r²SCAN predicts that SrAlF6 [Fm-3m] (+1.2% biaxial strain parallel to (001)) has a density of states within about 0.2 eV of the Fermi level of 1.704 states/eV per atom, an energy relative to the unstrained cell of 2.262 meV/atom and a mean in-plane stress, positive in tension of 1.494 GPa.
MACE-MPA-0 (machine-learned potential) gives NaLi2AcP2 [P-3m1] a shear modulus (Hill average) of 37.04 GPa, a Young's modulus (Hill average) of 89.55 GPa, an elastic constant C11 of 109.5 GPa, an elastic constant C12 of 25.30 GPa, an elastic constant C13 of 30.63 GPa and an elastic constant C33 of 74.56 GPa.
optB86b-vdW gives PdPtAg2 [F222] a density of states within about 0.4 eV of the Fermi level of 0.787 states/eV per atom.
GGA-PBEsol gives Au2AlAsS4 [P1] a bulk modulus of 21 GPa.
HSE gives NbRuRhPt [Pmmm] (remark: doubtful: it includes the strain energy of another functional's geometry) an energy of formation of -0.7 eV/atom.
optB88-vdW gives Ca3GeN3 [R-3] a mean electron mass of 0.83 m_e.
GGA-PBEsol gives Ag2Pb2BrCl5 [Cm] (remark: doubtful) a hole mass (harmonic mean over directions) of 1.115 m_e.
LDA predicts that Na2InGaSe4 [I-4] (remark: without LO-TO splitting) has a top optical phonon of 257 cm-1.
LDA gives Mg2Zn2STe3 [Pmm2] ([100] axis strained uniaxially by +3%) an energy relative to the unstrained cell of 3.985 meV/atom and a uniaxial stress, positive in tension of 1.530 GPa.
GGA-PBEsol gives Sc2TiZn [P4/mmm] a density of states within about 0.2 eV of the Fermi level of 1.046 states/eV per atom, a mean Fermi velocity of 2.025 10⁵ m/s, a shear modulus (Hill average) of 43.10 GPa, a Young's modulus (Hill average) of 109.7 GPa, an elastic constant C11 of 127.5 GPa and an elastic constant C12 of 43.55 GPa.
GLLB-SC gives SrSnCl6 [Fm-3m] a mean electron mass of 0.59 m_e.
GGA-PBEsol gives Cd4SSeTe2 [I-42m] a bulk modulus of 48 GPa.
GGA-PBEsol predicts that Cs2KTl3I6 [Cm] has a hole mass (harmonic mean over directions) of 1.702 m_e, a shear modulus (Hill average) of 5.11 GPa, a Young's modulus (Hill average) of 13.60 GPa, a highest zone-centre vibration of the computed cell of 96.91 cm⁻¹, an energy of mixing from KTlI2 and CsTlI2 in the R3m structure of 3.034 meV/atom and a Poisson's ratio (Hill average) of 0.332.
LDA+SOC predicts that Ti3C2Si MAX phase has a computed band gap of 0.0 eV. When Ti3C2Si (P63/mmc) is measured, the band gap is 0 eV (a metal, no gap).
r²SCAN predicts that Sr3ZnO4 [Cmmm] has a mean electron mass of 0.33 m_e.
mBEEF gives Cs4RbCuO2S [P4/mmm] (remark: doubtful) a hole mass (harmonic mean over directions) of 2.498 m_e.
HSE gives Mg2Co3In [Cmmm] (remark: doubtful: the run may have ended in a false, metastable or unconverged electronic or spin state) a lowest optical phonon at the zone centre (negative if imaginary) of -197.9 cm⁻¹.
GGA-PBEsol predicts that LiSb3O4Cl2 [Amm2] has a transverse speed of sound in a polycrystal of 2.278 km/s and an elastic Debye temperature of 299.4 K.
r2SCAN+rVV10 gives Sc2Zr2FeRuCo2 [I4mm] (+1.2% biaxial strain parallel to (001)) a density of states within about 0.2 eV of the Fermi level of 0.376 states/eV per atom, an energy relative to the unstrained cell of 4.811 meV/atom and a mean in-plane stress, positive in tension of 4.016 GPa.
r2SCAN+D3(BJ) predicts that TiMoS3Se [P3m1] (+2.25% uniaxial strain along [11-20], other dimensions held) has a computed band gap of 0.0 eV.
PBEsol+D3(BJ) gives InGa2AlAs4 [Pmm2] (on the lattice of InGa2AlP4) a computed smallest direct gap of 1.292 eV.
rVV10 predicts that Sn2PtWS3Se5 [Pm] has an energy of formation of -0.4 eV/atom.
SOGGA predicts that MgSnZn3O5 [Imm2] has an energy of formation of -1.5 eV/atom.
GGA-PBEsol gives SrNa2SiTe4 [I-42m] a volume of 33 Å³/atom.
GGA-PBEsol gives SnCd3STe3 [Pm] a volume of 26 Å³/atom.
DD-r2SCANH gives AlO [Imm2] (at the lattice parameters of GaO) a computed smallest direct gap of 4.581 eV.
GGA-PBEsol predicts that Nb4B2SnSe [P-6m2] has a density of states within about 0.2 eV of the Fermi level of 0.399 states/eV per atom, a shear modulus (Hill average) of 98.55 GPa, a Young's modulus (Hill average) of 248.2 GPa, an elastic constant C11 of 271.1 GPa, an elastic constant C12 of 87.36 GPa and an elastic constant C13 of 141.1 GPa.
LDA predicts that Ag3VTe4 [P-43m] has a bulk modulus of 25 GPa.
r2SCAN+rVV10 predicts that Mo2Ru3Ni [P3m1] has a computed band gap of 0.0 eV.
GGA-PBEsol gives V7Cr [I4/mmm] (remark: without LO-TO splitting) a top optical phonon of 286 cm-1.
r²SCAN predicts that Be2SnSiP4 [I-4] (+1% biaxial strain in the (001) plane) has a lattice constant a of 5.315 Å, a lattice constant c of 10.46 Å, a density of 3.245 g/cm³, a mean distance to the nearest neighbour of 2.239 Å, a shortest distance from P to its first shell of neighbours of 2.182 Å and a longest distance from P to its first shell of neighbours of 2.496 Å.
revPBE0 predicts that Tl2NaInF6 [I4/m] (remark: without LO-TO splitting) has a top optical phonon of 481 cm-1.